DFT-r2SCAN run on orthorhombic MnCo3 (space group Immm) finished: mean Bader basin volume V_Bader of Mn = 10.8 Å3, mean Bader basin volume V_Bader of Co = 11.8 Å3